Computed values

Crystal  Symmetry  Case  Method  Remark  Result  expt.
Mg8In3  C2/m  (110) surface, 8.1 Å film  GGA-PBEsol  -  calculated band gap 0.00 eV  -
monoclinic VHf₂S₄Te₂  C2/m, No. 12  -  PBEsol+DMFT  -  largest lasting moment of a d shell in the paramagnet 1.750 μB; largest instantaneous moment of a d shell 2.281 μB; mass enhancement of the quasiparticles 2.955  -
Au2Ga2Sb  P63/mmc  -  HSE  doubtful: it includes the strain energy of another functional's geometry  formation energy -0.14 eV/atom  -
orthorhombic Ag₂GeS₂Se  Cmc2₁, No. 36  -  GGA-PBEsol  -  bulk modulus 61 GPa  -
rhombohedral Al₃Cu₄  R3, No. 146  -  HSE  -  calculated band gap 0.00 eV  Al3Cu4 (monoclinic): band gap 0 eV (metallic, no gap)
Pt3Se4  I41/amd  Cu substituting for Pt (6-fold site), 1 in 12  r²SCAN  -  density of states within about 0.4 eV of the Fermi level 0.375 states/eV per atom  -
monoclinic B₃NPAs  Cm, No. 8  -  GFN1-xTB (tight binding)  -  density of states within about 0.4 eV of the Fermi level 0.121 states/eV per atom  -
monoclinic MnLiNaBr₂Cl₂  Pm, No. 6  -  HLE16  doubtful  electron effective mass 4.51 m_e  -
AuPtHf₂  -  (001)-oriented film, approximately 13 Å thick, indexed in the ordered unit cell, with Zr on the outermost Hf sites  GGA-PBEsol  -  density of states within about 0.2 eV of the Fermi level 0.755 states/eV per atom  -
trigonal ordered Rb₀.₅K₁.₅NaAs  P3m1, No. 156  neutral sodium vacancy (site 2 of 2), 32-atom cell, chemical potentials of the pure elements  GGA-PBEsol  -  formation energy 1.26 eV  -
monoclinic La₄Se₃SO₄  Cm, No. 8  -  SevenNet-l3i5 (machine-learned potential)  -  bulk modulus 77 GPa  -
orthorhombic SnAu₂SrS₄  I222, No. 23  -  r²SCAN  doubtful: two programs disagree under PBEsol  lattice constant c 8.259 Å; mean distance to the nearest neighbour 2.424 Å; mean distance from Au to its 2 nearest neighbours 2.318 Å  -
orthorhombic ordered Cd₀.₂Hg₀.₈S₀.₄Se₀.₆  Imm2, No. 44  (010) surface plane, d_slab = 8.5 Å  GGA-PBEsol  -  electron affinity 4.75 eV  -
B2 FeCo  -  scandium incorporated on the cobalt sublattice, 12.5% Sc-doped  vdW-DF2  -  density of states within about 0.4 eV of the Fermi level 0.940 states/eV per atom; spin polarisation near the Fermi level -63.34 %; net spin moment of the cell 31.89 μB; largest spin moment on one atom 2.612 μB  -
monoclinic ordered Mg₀.₂₅Cd₀.₅Zn₀.₂₅Te  C2, No. 5  iodine incorporated on the tellurium sublattice (site 1 of 5), 1 out of 16  HSE  doubtful: it includes the strain energy of another functional's geometry  substitution energy 1.38 eV  -
orthorhombic AlAu  Pnma, No. 62  (010) surface plane, d_slab = 3.5 Å  MGGAC  -  work function 4.46 eV  -
orthorhombic NiRu₂Mo  Imm2, No. 44  (100) surface plane, d_slab = 5.4 Å  GGA-PBEsol  -  work function 4.54 eV  -
triclinic GaAg₂PdF₆  P1̄, No. 2  (110) surface plane, d_slab = 9.7 Å  r²SCAN  -  mean distance to the nearest neighbour 2.000 Å; distance between the film's outermost nuclei 8.990 Å; shortest distance between two atoms 1.819 Å  -
hexagonal AlZnNb₄C₂  P6̄m2, No. 187  -  r²SCAN  -  density of states within about 0.4 eV of the Fermi level 0.427 states/eV per atom  -
tetragonal Ni₂RuW  P4/mmm, No. 123  -  GGA-PBEsol  -  calculated band gap 0.00 eV  -
AlCu₄Sc₅  -  (101)-oriented film, thickness ≈ 13 Å, indexed as {510} in the underlying cubic cell, Pd substituted for the outermost Cu  GGA-PBEsol  -  work function 3.74 eV  -
In2SbSe  P4/mmm  Pb substituting for In (next to 2 Sb and 4 Se), 1 in 16  HSE  -  density of states within about 0.4 eV of the Fermi level 0.272 states/eV per atom  -
triclinic Tl₄HgS₂  P1̄, No. 2  (100) surface plane, d_slab = 11.6 Å  GGA-PBEsol  -  electron affinity 3.41 eV  -
CrRu3  P-6m2  (11-20) surface, 6.7 Å film  r2SCAN+rVV10  doubtful  density of states within about 0.2 eV of the Fermi level 1.105 states/eV per atom  -
fluorite-type Sn₂Pt  -  gold incorporated on the platinum sublattice, 1 out of 8  SevenNet-l3i5 (machine-learned potential)  -  substitution energy 1.02 eV  -
tetragonal Au₂Pd₃Pt  P4/mmm, No. 123  (101) surface plane, d_slab = 13.6 Å  r²SCAN  -  work function 5.10 eV  -
orthorhombic Au₃V  Pmmn, No. 59  tungsten incorporated on the vanadium sublattice, 1 out of 8  TM  doubtful: it includes the strain energy of another functional's geometry  substitution energy 1.78 eV  -
AlB2-type NbB2  P6/mmm  -  HSE12s  -  density of states within about 0.4 eV of the Fermi level 0.293 states/eV per atom  -
Ta4Pd  P-1  -  GGA-PBEsol  -  elastic Debye temperature 266.3 K  -
orthorhombic BiIn₂Sr  Pmmn, No. 59  (001) surface plane, d_slab = 15.2 Å  HSE  doubtful: it includes the strain energy of another functional's geometry  surface energy 0.48 J/m2  -
orthorhombic Ag₂Mg₅Ca  Immm, No. 71  (100) surface plane, d_slab = 9.0 Å  AM05  doubtful: it includes the strain energy of another functional's geometry  surface energy 0.91 J/m2  -
tetragonal InZn₃Cu₄La₂  P4̄m2, No. 115  neutral copper vacancy (site 2 of 3), 30-atom supercell  r²SCAN  -  density of states within about 0.4 eV of the Fermi level 0.633 states/eV per atom  -